Computed values

According to r2SCAN, an In atom (bonded to 5 O at 2.12 to 2.31 Å) in amorphous InGaZnO$_4$ with a low mass density of 4.75 g cm⁻³ (sample 4, generated by quenching, no defect introduced) (remark: such values missed their lab check, which had only other elements; a learned potential made the glass) has a ¹¹⁵In C_Q of -174 MHz and an electric field gradient asymmetry parameter of 0.62.